Calculations on a neutral native bromine interstitial in ordered Cs0.75Rb0.25Br [I4/mmm] (32 atoms/cell) with r²SCAN yield a largest displacement of a host atom of 0.690 Å. Calculations on a neutral vacant thallium site in orthorhombic thallium(I) bromide (24 atoms/cell) with r²SCAN+rVV10 yield a largest displacement of a host atom of 0.192 Å. Calculations on a neutral native yttrium interstitial in Y6ZnGeN8 [P-42m] (32 atoms/cell) with r²SCAN yield a largest displacement of a host atom of 2.639 Å. Calculations on a neutral vacant gold site in NiAuCu2Zn4 [R-3m] (32 atoms/cell) with r²SCAN yield a largest displacement of a host atom of 0.203 Å. Calculations on a neutral native strontium interstitial in ordered Sr0.5Ca0.5MoO4 [I-4m2] (36 atoms/cell) with r²SCAN yield a largest displacement of a host atom of 2.787 Å. Calculations on neutral antisite scandium on the gallium sublattice in Sc3RhGa2 [P4/mmm] (24 atoms/cell) with r²SCAN yield a largest displacement of a host atom of 0.245 Å. With r²SCAN, we obtain for a neutral native strontium interstitial in NaSrCuF6 [P312] (27 atoms/cell) a largest displacement of a host atom of 1.929 Å. With r²SCAN+rVV10, we obtain for a neutral W interstitial in W4MoS7Se3 [Cm] (30-atom cell) a largest displacement of a host atom of 0.097 Å. Calculations on neutral nitrogen in an interstitial position in NbIn [I4/mmm] (24 atoms/cell) with r²SCAN yield a largest displacement of a host atom of 0.231 Å. With r²SCAN, we obtain for a neutral native arsenic interstitial in La2Ir4CuAs3 [P-4m2] (30 atoms/cell) a largest displacement of a host atom of 2.261 Å. With r²SCAN+rVV10, we obtain for a neutral native polonium interstitial in Pb2Bi2S3Po2 [P-3m1] (36 atoms/cell) a largest displacement of a host atom of 0.552 Å. With r²SCAN, we obtain for neutral hydrogen in an interstitial position in Ba5Sr4 [I4/mmm] (27 atoms/cell) a largest displacement of a host atom of 0.249 Å. With r²SCAN, we obtain for neutral lithium in an interstitial position in ordered Sn0.5Ge0.5 [Cm] (36 atoms/cell) a largest displacement of a host atom of 0.076 Å. With GGA-PBEsol, we obtain for neutral hydrogen in an interstitial position in alpha-stannous fluoride (48 atoms/cell) a largest displacement of a host atom of 0.583 Å. Calculations on a neutral vacant silver site (site 6 of 8) in Ag8CuIn3 [P3m1] (48 atoms/cell) with r²SCAN (remark: doubtful: the cells may differ in a second way, such as a distortion that only some of them made, so their differences needn't come from the stated change) yield a largest displacement of a host atom of 0.597 Å. Calculations on a neutral H interstitial in Mn2RuC6N6 [P-31m] (30-atom cell) with HSE yield a largest displacement of a host atom of 0.480 Å. With GGA-PBEsol, we obtain for a neutral vacant gallium site (site 3 of 5) in Ga5N2P2Sb [Cm] (30 atoms/cell) a largest displacement of a host atom of 0.373 Å. With r²SCAN, we obtain for a neutral vacant platinum site (11-fold site) in ScPt5Si [P4/mmm] (28 atoms/cell) a largest displacement of a host atom of 0.066 Å. Calculations on neutral xenon in an interstitial position in TlSbTeO6 [P312] (27 atoms/cell) with r²SCAN yield a largest displacement of a host atom of 0.346 Å. With GGA-PBEsol, we obtain for neutral fluorine in an interstitial position in ordered NbAs0.5P0.5 [Pc] (32 atoms/cell) a largest displacement of a host atom of 0.179 Å. With r²SCAN, we obtain for a neutral native tin interstitial in MgLaSn [P31m] (27 atoms/cell) a largest displacement of a host atom of 1.788 Å. With r²SCAN, we obtain for a neutral native promethium interstitial in A-type promethium(III) oxide (30 atoms/cell) a largest displacement of a host atom of 0.274 Å. With r²SCAN, we obtain for a neutral native strontium interstitial in Sr5Ag3 [Fmmm] (32 atoms/cell) a largest displacement of a host atom of 3.064 Å. Calculations on neutral hydrogen in an interstitial position in MgTa2N4 [Cmcm] (42 atoms/cell) with r²SCAN yield a largest displacement of a host atom of 0.355 Å. With r²SCAN, we obtain for neutral nitrogen in an interstitial position in Sc8PTe3S3 [R-3m] (30 atoms/cell) a largest displacement of a host atom of 0.481 Å. With r²SCAN, we obtain for neutral lithium in an interstitial position in CsYCdBr6 [P312] (27 atoms/cell) a largest displacement of a host atom of 0.288 Å. Calculations on neutral lithium in an interstitial position in Ca4Ti4O11 [Pm] (38 atoms/cell) with GGA-PBEsol yield a largest displacement of a host atom of 0.429 Å. With r²SCAN, we obtain for a neutral native germanium interstitial in Ge3Si4 [R-3m] (42 atoms/cell) a largest displacement of a host atom of 1.423 Å. Calculations on a neutral Te interstitial in Ge8SSe6Te [P1] (32-atom cell) with GGA-PBEsol yield a largest displacement of a host atom of 2.274 Å. Calculations on neutral antisite nickel on the germanium sublattice in LaNiGeN [P4/nmm] (32 atoms/cell) with r²SCAN yield a largest displacement of a host atom of 0.054 Å. Calculations on a neutral native selenium interstitial in La5Pb3Se [P6_3/mcm] (36 atoms/cell) with r²SCAN yield a largest displacement of a host atom of 1.171 Å. Calculations on a neutral Li interstitial in Cu2HfAs2 [P-3m1] (30-atom cell) with r²SCAN yield a largest displacement of a host atom of 0.101 Å.